Calculated properties

Q: What does LAK give for orthorhombic WMoNi2 (space group Pmm2)?
A: The density of states within about 0.2 eV of the Fermi energy is 0.756 states/eV per atom.

Q: What does DFT (r2SCAN) give for tetragonal Sr2MnFeO6 (space group P4/mmm)?
A: The density of states within about 0.2 eV of the Fermi energy is 0.088 states/eV per atom, the degree of spin polarisation around EF is 66.35 % and the maximum atom-resolved spin moment is 3.283 Bohr magnetons.